At the r²SCAN level, tetragonal As1 Cu1 O1 Pd1 [P4/nmm, No. 129] shows a unit cell dimension a of 3.918 angstrom and a lattice parameter c of 8.602 angstrom.

At the WC level, tetragonal Ga3 V1 (100) [I4/mmm, No. 139] (slab thickness = 5.5 Å) shows a calculated band gap Eg of 0.00 eV.

At the r²SCAN level, a neutral nitrogen interstitial defect in tetragonal As1 Mn1 O1 Rh1 [P4/nmm, No. 129] (32 atoms per supercell) shows a near-Fermi-level density of states (DOS, window half-width ≈ 0.4 eV) of 0.209 states/eV per atom, a spin polarization ratio near the Fermi energy of 4.30 %, a net spin magnetisation per cell of 2.142 μ_B and a largest atomic spin magnetic moment of 4.108 μ_B.

At the r²SCAN level, tetragonal Pd4 Ti4 Zn1 (001) [I4/mmm, No. 139] (slab thickness = 3.8 Å) shows a γ_surf of 1.85 J m-2.

According to GGA-PBEsol, FeB-type HfSi has a near-Fermi-level density of states (DOS, window half-width ≈ 0.2 eV) of 0.217 states/eV per atom.

According to PET-OMat-S+D3(BJ) (machine-learned potential), monoclinic Cl4 Hg1 In2 Pb1 [C2/m, No. 12] has an atomic volume of 29.5 Å³ per atom.

According to HSE06, nitrogen substituting for oxygen (site 4 of 4) in orthorhombic Bi1 Cs1 Nb2 O7 [Pmc21, No. 26] (1 out of 28) (remark: doubtful) has a calculated largest eigenvalue gap in the neighborhood of the Fermi level of 1.922 eV.

At the PET-OMat-S (machine-learned potential) level, orthorhombic Co1 Fe5 Pd1 Pt3 [Pmm2, No. 25] shows a ΔHf of -0.14 eV atom⁻¹.

At the r²SCAN level, tetragonal Mn1 Sn1 Te4 Tl2 (100) [I-42m, No. 121] (slab thickness = 12.6 Å) (remark: not the ground state) shows a magnetic moment of 0.62 μB/atom.

According to LDA (VWN), molybdenum substituting for vanadium (6-fold site) in hexagonal Nb1 V2 [P63/mmc, No. 194] (12.5% Mo substitution) has a near-Fermi-level density of states (DOS, window half-width ≈ 0.4 eV) of 0.912 states/eV per atom.

According to HISS, the (100) surface of CaLa2Ni2 [Cmmm] (4.1 Å film) has a near-Fermi-level density of states (DOS, window half-width ≈ 0.2 eV) of 0.691 states/eV per atom.

According to r²SCAN+rVV10, orthorhombic C4 Lu1 Mn4 Sc1 [F222, No. 22] has a calculated band gap Eg of 0.00 eV.

According to r²SCAN-L, cobalt substituting for iridium (next to 4 Ir and 4 Ni) in orthorhombic Ir5 La2 Ni5 [Pmmm, No. 47] (1 out of 10) has a near-Fermi-level density of states (DOS, window half-width ≈ 0.4 eV) of 1.017 states/eV per atom.

According to r²SCAN+SOC, orthorhombic Cd1 Rh11 Ta4 [Ama2, No. 40] (distant dopant pair) (remark: doubtful: it includes the strain energy of another functional's geometry) has a defect pairing energy (negative when pairing is favourable) of 0.038 eV.

According to LDA, bromine substituting for sulfur (site 2 of 3) in orthorhombic Cd1 Cu2 S4 Si1 [Pmn21, No. 31] (1 out of 16) has a net spin magnetisation per cell of 0.926 μ_B and a largest atomic spin magnetic moment of 0.473 μ_B.

According to LDA, the (11-20) surface of MgCd2Se3 [P-3m1] (7.9 Å film) has an ionization energy of 5.33 eV.

At the HSE12s level, tetragonal N2 Na1 Ta1 [I-42d, No. 122] (remark: doubtful) shows a hole conductivity effective mass (directional harmonic mean) of 1.245 mₑ.

According to HSE06, germanium substituting for gallium (site 2 of 5) in triclinic As2 Ga5 In2 Sb5 [P1, No. 1] (1 out of 10) has a calculated gap between the highest occupied and lowest unoccupied levels of 0.000 eV.

At the HSE06 level, a nanosheet of ordered Zr0.5Ti0.5I2 shows an electron affinity χ of 3.87 eV.

At the r²SCAN+D3(BJ) level, tetragonal In5 Sc1 Ti4 (110) [P4/mmm, No. 123] (slab thickness = 8.5 Å) (remark: doubtful) shows a spin polarization ratio near the Fermi energy of 9.56 % and a largest atomic spin magnetic moment of 1.085 μ_B.

According to HSE06, tetragonal Al1 Au1 S2 (101) [P42/m, No. 84] (slab thickness = 8.3 Å) has an ionization energy of 6.96 eV.

According to vdW-DF2, ruthenium substituting for platinum in trigonal Al3 Pt2 [P-3m1, No. 164] (1 out of 18) has a near-Fermi-level density of states (DOS, window half-width ≈ 0.4 eV) of 0.216 states/eV per atom.

At the GGA-PBEsol level, orthorhombic In5 Sr1 (100) [Cmmm, No. 65] (slab thickness = 7.0 Å) shows a calculated band gap Eg of 0.00 eV.

According to GGA-PBEsol, the (100) surface of LaCoO3 [Pnma] (5.3 Å film) (remark: doubtful: the gap is so narrow that the bands may be crossed or inverted) has a calculated band gap Eg of 0.10 eV. Measurements on bulk LaCoO3 (perovskite, R-3c) find a band gap of 0.8 eV (approximate value).